Computed values

According to PET-OMAD-S (machine-learned potential), a (110)-oriented tetragonal CdSiN2 surface (space group #122) (16.9 Å slab) has a surface energy γ of 1.90 J/m^2.
At the HSE level, a (100)-oriented monoclinic IrRh2Co4 surface (space group #12) (8.5 Å slab) shows a total magnetic moment per atom of 1.54 Bohr magnetons per atom.
According to r²SCAN+SOC, an antimony dopant on a bismuth site (SbBi) in tetragonal Sc4BBi2 (space group #139) (1-in-10 replacement) has a density of states N(E) averaged over approximately EF ± 0.4 eV of 0.598 states/eV per atom.
According to r²SCAN, a (010)-oriented monoclinic FrRbCu2Te2 surface (space group #8) (4.3 Å slab) has a ⟨dNN⟩ of 2.801 angstrom, a vertical distance between the film's topmost and bottommost nuclei of 4.242 angstrom and a shortest interatomic distance d_min of 2.318 angstrom.
At the DFT-LDA level, a gallium dopant on a germanium site (GaGe) in tetragonal Cs2GeF2Cl4 (space group #139) (1-in-4 replacement) shows a substitutional energy of 0.75 eV.
In the lab, WO3 (P21/c) shows a band gap of 2.8 eV (n-type). At the r²SCAN level, a rhenium dopant on a tungsten site (ReW) in cubic WO3 (1-in-8 replacement) shows a calculated widest band gap in the vicinity of the Fermi level of 0.440 eV and a calculated E_LUMO − E_HOMO of 0.000 eV.
At the GW (G₀W₀@PBEsol) level, orthorhombic Ag3AsS4 (space group #31) shows a calculated E_LUMO − E_HOMO of 0.959 eV.
At the TM level, tetragonal NiPdSi2 (space group #99) shows a V/N of 12.6 A^3/atom.
At the EAM (force field) level, a (100)-oriented monoclinic TaMo surface (space group #12) (11.9 Å slab) shows a surface energy γ of 2.55 J/m^2.
At the GGA-PBEsol level, tetragonal Al2Rh2Ni3Ag (space group #115) shows a density of states N(E) averaged over approximately EF ± 0.4 eV of 1.049 states/eV per atom, a spin polarization near the Fermi level of -23.39 % and a largest single-site spin moment (m_max) of 0.436 Bohr magnetons.
At the GGA-PBEsol level, a (100)-oriented tetragonal BaZnBiSb surface (space group #139) (6.8 Å slab) shows a density of states N(E) averaged over approximately EF ± 0.2 eV of 0.557 states/eV per atom.
At the r²SCAN level, a (010) surface slab of ReFeP (thickness of about 8 Å, with substitution of the outermost Fe by Ru) shows a density of states N(E) averaged over approximately EF ± 0.2 eV of 0.785 states/eV per atom.
At the r²SCAN level, a (010) surface slab of Ca3Pd (thickness of about 10 Å, with substitution of the outermost Ca by Ba) shows an electron work function of 2.24 eV.
At the vdW-DF2 level, a (11-20)-oriented trigonal CsMnInCl6 surface (space group #149) (9.8 Å slab) shows a calculated band gap Eg of 1.51 eV.
According to mBEEF, a neutral Li interstitial in ScWF6 (space group Fm-3m) (32-atom cell) has a density of states N(E) averaged over approximately EF ± 0.4 eV of 0.922 states/eV per atom.
According to optPBE-vdW, hexagonal Zr3Ru2NiGa3 (space group #189) has a density of states N(E) averaged over approximately EF ± 0.2 eV of 0.660 states/eV per atom.